First-principles data

DFT (r2SCAN) predicts that Mg₂SnGeN₄ [Pc] has a shear modulus of 78 GPa and a Young's modulus of 198 GPa.
r²SCAN, Reuss's bound at 300 K predicts that cadmium tin phosphide chalcopyrite has a Reuss bulk modulus at 300 K by r2SCAN of 63.3 GPa.